Computed values

InAlO3 (space group R32), +2% biaxial strain in the (10-10) plane; HSE06@PBE; computed minimum direct energy gap 4.317 eV
WN (space group P63mc), +2.4% biaxial strain in the (10-10) plane; PW91; density of states within about 0.2 eV of the Fermi energy 0.632 states/eV per atom; average vF 4.179 10⁵ m/s
BaSrGa8 (space group C2/m); PET-MAD-S 1.6 (machine-learned potential); frequency of the lowest Γ-point optical mode (negative values denote imaginary frequencies) 58.24 cm^-1
PtFeNiAl (space group F-43m); LDA; magnetic moment 0.80 μB/atom
ordered Ti0.5Zr0.5S2 (space group P3m1), uniaxial [11-20] strain of +0.75%; GLLB-SC (remark: doubtful); effective mass of electrons 0.98 mₑ
AlB2-type NbB2 (space group P6/mmm), uniaxial [1-100] strain of +1.5%; r²SCAN; density of states within about 0.2 eV of the Fermi energy 0.322 states/eV per atom; average vF 8.477 10⁵ m/s; strain energy per atom 3.518 meV atom⁻¹; tension-positive uniaxial stress 7.684 GPa
Mg2HfSiO6 (space group R3); PBE (remark: without LO-TO splitting); ω_max(Γ) 689 cm^-1
BiInS2Te (space group Imm2), under an applied pressure of 1 GPa; PBE; computed minimum direct energy gap 1.199 eV
ordered Mg0.5Zn0.5O (space group P3m1), ε_biax = +3% in the (11-20) plane; rigid-ion Morse (force field) (remark: without LO-TO splitting); ω_max(Γ) 617 cm^-1
InAlSb2 (space group R3m), +2.25% shear strain between [11-20] and [0001]; PET-OMat-S (machine-learned potential); frequency of the lowest Γ-point optical mode (negative values denote imaginary frequencies) 35.71 cm^-1
TiSn2S3Se3 (space group P3m1); r²SCAN+rVV10; effective mass of electrons 0.79 mₑ
Si3Sb4 (space group P6_3/m), uniaxial [1-100] strain of +3%, laterally clamped; PBEsol; strain energy per atom 4.372 meV atom⁻¹; tension-positive uniaxial stress 1.508 GPa